Calculated properties

Compound, Symmetry, Method, Theoretical minimum direct band gap [eV]
cubic TaNaF6, No. 225, LDA (VWN), 6.507